Relaxed structures from a DFT study of an ordered alloy with Mg on 1 of 8 Ga sites in GaAs (F-43m); neutral Ga7MgAs8 cell of symmetry F-43m, in shear on (111) along [11-2]

They can include metastable forms, forms that only their symmetry keeps from distorting, and reference structures, such as a clean host or a free molecule. Many lattices were held, and may come from another functional.

The crystal with its guest (Ga7MgAs8), relaxed in r2SCAN with the lattice free:
{"group": "R3m", "cell": {"a": 8.071, "c": 19.77}, "sites": [["As", "3a", 0, 0, 0.1276], ["As", "3a", 0, 0, 0.6253], ["As", "9b", 0.167, 0.3341, 0.4582], ["As", "9b", 0.1701, 0.3403, 0.9575], ["Ga", "3a", 0, 0, 0.5], ["Ga", "9b", 0.0036, 0.5018, 0.9991], ["Ga", "9b", 0.1685, 0.3369, 0.8342], ["Mg", "3a", 0, 0, 0]]}
